Computed values

Q: What does PET-MAD-S 1.6+D3(BJ) (machine-learned potential) give for Cs₂Pb₂BrCl₅ (I4/mmm)?
A: The arithmetic mean of the Voigt and Reuss shear moduli is 10.05 GPa, the Young's modulus (Voigt–Reuss–Hill average) is 26.52 GPa and the Γ-point frequency of the computational cell's topmost phonon branch is 270.6 1/cm.

Task: estimate the SevenNet-l3i5 (machine-learned potential) result for HfZrTi₂N₄ (I4/mmm).
Answer: arithmetic mean of the Voigt and Reuss shear moduli 136.4 GPa, Young's modulus (Voigt–Reuss–Hill average) 350.6 GPa, c11 506.7 GPa, c12 149.4 GPa, c13 148.4 GPa and c33 544.9 GPa

Q: What does MACE-MPA-0+D3(BJ) (machine-learned potential) give for MgHg₂Zn₃O₆ (C2)?
A: The arithmetic mean of the Voigt and Reuss shear moduli is 25.25 GPa, the Young's modulus (Voigt–Reuss–Hill average) is 70.32 GPa, the Γ-point frequency of the computational cell's topmost phonon branch is 502.4 1/cm, the formation energy referenced to the P4̄m2 phases of MgZnO₂ and HgZnO₂ is 9.001 meV/atom, the Poisson's ratio (Voigt–Reuss–Hill average) is 0.393 and the polycrystalline P-wave velocity is 4.457 km/s.

Task: estimate the LDA result for Ti₄Fe₈Sn₃C (Pm3̄m).
Answer: arithmetic mean of the Voigt and Reuss shear moduli 89.36 GPa, Young's modulus (Voigt–Reuss–Hill average) 237.7 GPa, Γ-point frequency of the computational cell's topmost phonon branch 340.9 1/cm, Poisson's ratio (Voigt–Reuss–Hill average) 0.330, polycrystalline P-wave velocity 6.357 km/s and polycrystalline transverse sound velocity 3.203 km/s

Q: What does SevenNet-0 (machine-learned potential) give for Mg₃ZnCdO₅ (P2/m)?
A: The arithmetic mean of the Voigt and Reuss shear moduli is 60.76 GPa, the Young's modulus (Voigt–Reuss–Hill average) is 160.8 GPa, the Γ-point frequency of the computational cell's topmost phonon branch is 580.9 1/cm and the formation energy referenced to the R3̄m phases of Mg₃Zn₂O₅ and Mg₃Cd₂O₅ is 21.19 meV/atom.

Q: What does PBEsol give for Si3Ge5 (P-43m)?
A: The arithmetic mean of the Voigt and Reuss shear moduli is 55.19 GPa, the Young's modulus (Voigt–Reuss–Hill average) is 133.9 GPa, the Poisson's ratio (Voigt–Reuss–Hill average) is 0.213, the estimated Vickers hardness (empirical correlation) is 8.333 GPa, the polycrystalline P-wave velocity is 5.935 km/s and the polycrystalline transverse sound velocity is 3.583 km/s.

Q: What does PET-OMat-S (machine-learned potential) give for LaCe₇ (Fm3̄m)?
A: The arithmetic mean of the Voigt and Reuss shear moduli is 32.23 GPa, the Young's modulus (Voigt–Reuss–Hill average) is 73.31 GPa, the c11 is 58.98 GPa, the c12 is 21.02 GPa, the c44 is 45.96 GPa and the Γ-point frequency of the computational cell's topmost phonon branch is 129.2 1/cm.

Task: estimate the EAM (force field) result for Fe₂Co₃PtNi₂ (Fmm2).
Answer: arithmetic mean of the Voigt and Reuss shear moduli 52.37 GPa, Young's modulus (Voigt–Reuss–Hill average) 143.7 GPa, Γ-point frequency of the computational cell's topmost phonon branch 313.4 1/cm and formation energy referenced to the Pmm2 phases of FePt₂Ni and FeCo₂Ni -32.99 meV/atom

Q: What does MACE-MPA-0 (machine-learned potential) give for Pt3PdBi3Sb5 (P1)?
A: The arithmetic mean of the Voigt and Reuss shear moduli is 34.35 GPa, the Young's modulus (Voigt–Reuss–Hill average) is 91.12 GPa, the Γ-point frequency of the computational cell's topmost phonon branch is 169.8 1/cm, the formation energy referenced to the R3̄ phases of Pt₃PdBi₈ and Pt₃PdSb₈ is 6.683 meV/atom, the Poisson's ratio (Voigt–Reuss–Hill average) is 0.327 and the polycrystalline P-wave velocity is 3.514 km/s.

Q: What does PET-OMat-S (machine-learned potential) give for GaAlNP (P3m1)?
A: The arithmetic mean of the Voigt and Reuss shear moduli is 52.04 GPa, the Young's modulus (Voigt–Reuss–Hill average) is 132.7 GPa, the c11 is 163.3 GPa, the c12 is 54.49 GPa, the c13 is 56.05 GPa and the c33 is 238.8 GPa.

Task: estimate the SevenNet-0 (machine-learned potential) result for Rb₂FCl (P4/mbm).
Answer: arithmetic mean of the Voigt and Reuss shear moduli 4.67 GPa, Young's modulus (Voigt–Reuss–Hill average) 12.70 GPa, c11 30.95 GPa, c12 6.10 GPa, c13 4.49 GPa and c33 44.07 GPa

Task: estimate the PET-OMAD-S+D3(BJ) (machine-learned potential) result for Bi₄Sb₄Te₃Se₃ (Cm).
Answer: arithmetic mean of the Voigt and Reuss shear moduli 19.44 GPa, Young's modulus (Voigt–Reuss–Hill average) 51.63 GPa, Γ-point frequency of the computational cell's topmost phonon branch 163.1 1/cm and formation energy referenced to the C2/m phases of Bi₈Te₃Se₃ and Sb₈Te₃Se₃ 1.341 meV/atom

Task: estimate the PET-OMat-S (machine-learned potential) result for InGaAlAs₃ (P3m1).
Answer: arithmetic mean of the Voigt and Reuss shear moduli 32.63 GPa, Young's modulus (Voigt–Reuss–Hill average) 82.11 GPa, c11 104.0 GPa, c12 34.94 GPa, c13 28.26 GPa and c33 118.5 GPa

Q: What does PET-OMAD-S (machine-learned potential) give for TaW₃ (R3̄m)?
A: The arithmetic mean of the Voigt and Reuss shear moduli is 98.95 GPa, the Young's modulus (Voigt–Reuss–Hill average) is 263.9 GPa, the c11 is 398.9 GPa, the c12 is 199.2 GPa, the c13 is 197.0 GPa and the c33 is 394.2 GPa.

Task: estimate the MACE-MPA-0+D3(BJ) (machine-learned potential) result for Ga₃Te₂Se (Cm).
Answer: arithmetic mean of the Voigt and Reuss shear moduli 14.26 GPa and Young's modulus (Voigt–Reuss–Hill average) 35.98 GPa

Task: estimate the PET-MAD-S 1.6+D3(BJ) (machine-learned potential) result for CuAu-ordered InGaSb₂.
Answer: arithmetic mean of the Voigt and Reuss shear moduli 23.78 GPa, Young's modulus (Voigt–Reuss–Hill average) 60.89 GPa, c11 81.70 GPa, c12 20.22 GPa, c13 36.00 GPa and c33 67.85 GPa

Task: estimate the PET-MAD-S 1.6+D3(BJ) (machine-learned potential) result for Mg₂CdHgI₈ (Pm).
Answer: arithmetic mean of the Voigt and Reuss shear moduli 5.73 GPa, Young's modulus (Voigt–Reuss–Hill average) 14.93 GPa, Γ-point frequency of the computational cell's topmost phonon branch 301.5 1/cm and formation energy referenced to the P21/m phases of MgHgI₄ and MgCdI₄ 0.356 meV/atom

As measured, Al (Fm-3m) has a shear modulus of 26.1 GPa (293 K), a Young's modulus of 72 GPa (pure, soft), a C11 of 107 GPa (fcc, single crystal), a C12 of 62.2 GPa (cubic, single crystal), a C44 of 28 GPa (single crystal, 300 K) and a Poisson's ratio of 0.33 (fcc).
Q: What does PET-MAD-S 1.6 (machine-learned potential) give for Al (aluminium)?
A: The arithmetic mean of the Voigt and Reuss shear moduli is 31.26 GPa, the Young's modulus (Voigt–Reuss–Hill average) is 83.37 GPa, the c11 is 115.3 GPa, the c12 is 67.54 GPa, the c44 is 37.45 GPa and the Poisson's ratio (Voigt–Reuss–Hill average) is 0.334.

Q: What does PET-OMAD-S (machine-learned potential) give for W₂Mo₅ (C2/m)?
A: The arithmetic mean of the Voigt and Reuss shear moduli is 100.2 GPa and the Young's modulus (Voigt–Reuss–Hill average) is 267.6 GPa.

Q: What does PBE give for In₄Ga₂As₅Sb (P3m1) (remark: doubtful)?
A: The arithmetic mean of the Voigt and Reuss shear moduli is 21.09 GPa, the Young's modulus (Voigt–Reuss–Hill average) is 55.31 GPa, the c11 is 77.03 GPa, the c12 is 43.46 GPa, the c13 is 25.31 GPa and the c33 is 98.40 GPa.

Task: estimate the PET-OMat-S (machine-learned potential) result for PtNiGeSi (Pmm2).
Answer: arithmetic mean of the Voigt and Reuss shear moduli 45.28 GPa, Young's modulus (Voigt–Reuss–Hill average) 123.4 GPa, Poisson's ratio (Voigt–Reuss–Hill average) 0.362, polycrystalline P-wave velocity 4.496 km/s, polycrystalline transverse sound velocity 2.090 km/s and θD from the mean sound velocity 289.4 K

Task: estimate the MACE-MPA-0 (machine-learned potential) result for Cd₂Mg₅Hg₃S₈TeSe (Pm).
Answer: arithmetic mean of the Voigt and Reuss shear moduli 15.58 GPa, Young's modulus (Voigt–Reuss–Hill average) 42.02 GPa, Γ-point frequency of the computational cell's topmost phonon branch 344.6 1/cm and formation energy referenced to the Pm phases of Cd₂Hg₈S₈TeSe and Cd₂Mg₈S₈TeSe 8.691 meV/atom

Q: What does PET-OMat-S (machine-learned potential) give for Ga₃Al₅As₄Sb₄ (P3m1)?
A: The arithmetic mean of the Voigt and Reuss shear moduli is 30.64 GPa, the Young's modulus (Voigt–Reuss–Hill average) is 76.79 GPa, the c11 is 94.32 GPa, the c12 is 34.38 GPa, the c13 is 23.80 GPa and the c33 is 114.6 GPa.

Q: What does SevenNet-l3i5 (machine-learned potential) give for TiV₃O₈ (P2/m)?
A: The arithmetic mean of the Voigt and Reuss shear moduli is 88.36 GPa, the Young's modulus (Voigt–Reuss–Hill average) is 234.4 GPa and the Poisson's ratio (Voigt–Reuss–Hill average) is 0.327.

Task: estimate the MACE-MPA-0 (machine-learned potential) result for HfMoN2 (P-6m2) (remark: doubtful: it relaxed to a cell whose proportions differ from the given one's by over 8%).
Answer: arithmetic mean of the Voigt and Reuss shear moduli 84.21 GPa, Young's modulus (Voigt–Reuss–Hill average) 222.8 GPa, c11 390.1 GPa, c12 209.7 GPa, c13 148.5 GPa and c33 215.8 GPa

Q: What does PET-OMat-S (machine-learned potential) give for Co₃Ni₂Si₁₀ (R3̄m)?
A: The arithmetic mean of the Voigt and Reuss shear moduli is 57.60 GPa, the Young's modulus (Voigt–Reuss–Hill average) is 154.1 GPa, the c11 is 243.1 GPa, the c12 is 120.8 GPa, the c13 is 111.3 GPa and the c33 is 248.4 GPa.

Task: estimate the PET-OMAD-S (machine-learned potential) result for SrSi₂ (strontium disilicide) (P3̄m1).
Answer: arithmetic mean of the Voigt and Reuss shear moduli 31.25 GPa, Young's modulus (Voigt–Reuss–Hill average) 78.81 GPa, c11 117.0 GPa, c12 48.67 GPa, c13 34.64 GPa and c33 59.49 GPa

Task: estimate the PBE result for SnGe₂SeTe₂ (P3m1).
Answer: arithmetic mean of the Voigt and Reuss shear moduli 22.26 GPa, Young's modulus (Voigt–Reuss–Hill average) 54.51 GPa, c11 82.33 GPa, c12 19.30 GPa and c13 19.74 GPa

Q: What does MACE-MPA-0 (machine-learned potential) give for TaMnFe₄ (P6₃mc)?
A: The arithmetic mean of the Voigt and Reuss shear moduli is 80.83 GPa, the Young's modulus (Voigt–Reuss–Hill average) is 203.3 GPa, the c11 is 248.2 GPa, the c12 is 83.38 GPa, the c13 is 81.70 GPa and the c33 is 267.0 GPa.

Q: What does SevenNet-0 (machine-learned potential) give for CdMg₂Zn₂O₅ (Cm)?
A: The arithmetic mean of the Voigt and Reuss shear moduli is 36.81 GPa, the Young's modulus (Voigt–Reuss–Hill average) is 99.69 GPa, the Γ-point frequency of the computational cell's topmost phonon branch is 538.8 1/cm and the formation energy referenced to the Cm phases of CdZn₄O₅ and CdMg₄O₅ is -4.469 meV/atom.

Q: What does SevenNet-l3i5 (machine-learned potential) give for B₄P₃N (P6₃mc)?
A: The arithmetic mean of the Voigt and Reuss shear moduli is 123.6 GPa, the Young's modulus (Voigt–Reuss–Hill average) is 299.9 GPa, the c11 is 324.8 GPa, the c12 is 104.8 GPa, the c13 is 60.60 GPa and the c33 is 479.7 GPa.

Task: estimate the PBEsol result for Cs₃HF₂ (Immm).
Answer: arithmetic mean of the Voigt and Reuss shear moduli 9.81 GPa, Young's modulus (Voigt–Reuss–Hill average) 25.15 GPa, Poisson's ratio (Voigt–Reuss–Hill average) 0.281, polycrystalline P-wave velocity 2.706 km/s and polycrystalline transverse sound velocity 1.492 km/s